DFT results

- hydroxylated α-cristobalite SiO<sub>2</sub>(101) (single silanols, 4.9 OH/nm²), band of the Si-O stretch of OH bonded to Si (2 modes per cell) at the reacting site after the step Hf-O-H* + SiH(NMe2)3 → Hf-O-SiH(NMe2)2* + HNMe2 (earlier: HfCl4 binds at O-H and loses Cl as HCl, then H2O replaces the grafted group's Cl with OH, releasing HCl (three times)), 1.6 nm² cell: PBEsol (remark: not checked against measurements; the product may have lower forms) IR band intensity per simulation cell (electric field along the surface normal) 82 km/mol